Computed values

initially clean Pt(111) after adsorption of 3.7 Br atoms per nm² (0.80 nm² cell) was studied in r²SCAN+rVV10 (remark: from a provisional projection; r2SCAN+rVV10's magnetism here may be an artefact), where its ICOHP averaged over the bonds from added Br in a face-centred cubic (fcc) hollow to its 3 Pt neighbours equals -1.51 eV and its average ICOBI(Br–Pt) (added Br at fcc site, bound to 3 Pt) equals 0.24.